Ti4Ge2Ni5Si (C2, monoclinic)
functional: BLYP
remark: doubtful: it includes the strain energy of another functional's geometry
energy of mixing from Ti2GeSi3 and Ti2GeNi3 in the C2 structure: 12.75 meV/atom